Computed values

With PBE, we obtain for the (010) face of ordered NiGe0.5Si0.5 in P21/m (3.4 Å film) a ⟨d_NN⟩ of 2.257 Å, a slab thickness d between the centres of the outermost atoms of 3.102 Å and a closest atom–atom distance of 2.215 Å.
With LDA, we obtain for ZrTiCu2 in Cm (remark: doubtful: it includes the strain energy of another functional's geometry) a formation energy of -0.09 eV atom⁻¹.